Computed values

t-zirconium(IV) oxide, Sn atom occupying a Zr lattice site, substitution level 1/16 | r²SCAN | a-axis lattice constant 3.603 Å | c lattice constant 5.246 Å | average bond length at the dopant site (4 nearest neighbors) 2.019 Å | volume change per atom 0.436 %
AgCu3 (P4/mmm) | r²SCAN | a-axis lattice constant 2.711 Å | c lattice constant 7.044 Å
W3B2 (P4/mbm), C atom occupying a B lattice site, substitution level 1/12 | r²SCAN | a-axis lattice constant 6.040 Å | c lattice constant 3.140 Å | average distance from the dopant site to its nearest neighbor 2.309 Å | volume change per atom -0.181 %
MgLaCuP2 (P3m1) | r²SCAN | a-axis lattice constant 4.144 Å | c lattice constant 6.918 Å | volumetric mass density 4.660 g cm⁻³ | average nearest-neighbour interatomic distance 2.578 Å | average distance from P to its 4 nearest neighbors 2.526 Å